| compound | symmetry | case | method | density of electronic states g(E) within roughly 0.4 eV on either side of the Fermi level [states/eV per atom] |
|---|---|---|---|---|
| trigonal Ta2NbWC4 | No. 156 | zirconium-for-tantalum substitution (site 2 of 2), substituted fraction x = 1/8 | DFT-PBEsol | 0.237 |